We ran DFT (r2SCAN) on Ta solute at the Σ13 (31-40)/[0001] symmetrical tilt grain boundary of hcp Ru (substitutional at a Ru site 2.5 Å from the GB plane, one solute per 0.83 nm²) (remark: this method missed its lab check) and found that its segregation energy from a substitutional site in bulk Ru (negative if bound) is -0.49 eV.